When Cl on O's site next to Si on Zr's site in monoclinic ZrO2 (P21/c) (charge +1, on the O site with 3 Zr at 2.05 to 2.16 Å, atom: Cl with 1 Si at 2.32 Å, 2 Zr at 2.52 to 2.54 Å and 7 O at 2.71 to 2.96 Å, part of the defect) is calculated with PBEsol ΔSCF on r2SCAN geometries (remark: such values missed their lab check, which had only other elements), the Cl 2p core-level binding energy shift relative to substitutional Cl on the O site in charge state +1 is -0.26 eV.